Calculated properties

Bi24PdTe23Se24 (space group P1), (01-1) face by r2SCAN+rVV10 (remark: may be polar) => surface energy 0.32 J/m²
Cd3ZnO4 (space group Pmn21), (210) surface by DFT-r2SCAN => ionization energy 5.68 eV
C15 LaNi2 (space group Fd-3m) by DFT-r2SCAN => density 8.71 g/cm³, energy above competing phases 25 meV/atom, cohesive energy 4.66 eV/atom, states at Fermi level 0.50 per eV per atom
BiSiTe3 (space group P-31m) by G₀W₀@r2SCAN (with r2SCAN's spin-orbit coupling added) => computed least direct gap by G0W0 with spin-orbit coupling 0.43 eV, computed excess of the least direct gap over the band gap by G0W0 with spin-orbit coupling 0.00 eV
Ba2PbB6O12 (space group R-3c) by r2SCAN+rVV10 => bulk modulus 54 GPa
K24Ag7MgF48 (space group P-1) by DFT-r2SCAN => formation energy -2.43 eV per atom
Cu2CdGeSe3S (space group Cm) by r2SCAN+rVV10 => bulk modulus 70 GPa
In15AlTe8S16 (space group Cm) by HSEsol => computed band gap 2.50 eV